1. RbMnF5 [Pmc21]: PBE+U volume per atom 17 Å^3/atom
2. ordered Ga0.5In0.5Sb [C2/m, monoclinic]: SevenNet-0 (machine-learned potential) volume per atom 26 Å^3/atom